Simulation summary

compound; space group; functional; remark; mixing enthalpy with respect to Pnma ScVO₃ and Pnma ScFeO₃ [meV per atom]
Sc₄V₃FeO₁₂; P1̄; GAM; doubtful: it includes the strain energy of another functional's geometry; -1.734